At the hybrid DFT (HSE06) level, MgHg2CdSSe3 (Pm) shows an energy of mixing from Cd3MgSSe3 and Hg3MgSSe3 in the Pm structure of 4.513 meV/atom.